- Ac2Th2O6Te (#129): r2SCAN ρ_calc 9.13 g/cc, energy relative to the most stable decomposition products 36 meV/atom, cohesive energy per atom 7.22 eV/atom
- Sr8Al12O21Te2 (#1): r2SCAN ρ_calc 3.32 g/cc, energy relative to the most stable decomposition products 58 meV/atom, cohesive energy per atom 5.83 eV/atom
- LiIrIn2 (Fm-3m): r2SCAN ρ_calc 10.47 g/cc, energy relative to the most stable decomposition products -18 meV/atom, cohesive energy per atom 3.78 eV/atom, N(EF) 0.35 per eV per atom
- chalcopyrite CdGeAs2 (#122): r2SCAN ρ_calc 5.49 g/cc; vs expt.: density 5.6 g/cm³ (crystalline state)
- RbAcHf2O6 (#31): PBEsol ρ_calc 9.04 g/cc
- ZnIr2Se4 (#227): r²SCAN+rVV10 ρ_calc 8.90 g/cc, energy relative to the most stable decomposition products 38 meV/atom, cohesive energy per atom 4.42 eV/atom
- KCu2VS4 (#40): r²SCAN+rVV10 ρ_calc 3.35 g/cc, energy relative to the most stable decomposition products -6 meV/atom, cohesive energy per atom 4.26 eV/atom
- AgCdVO4 (P1): r2SCAN ρ_calc 5.69 g/cc, energy relative to the most stable decomposition products 38 meV/atom, cohesive energy per atom 4.58 eV/atom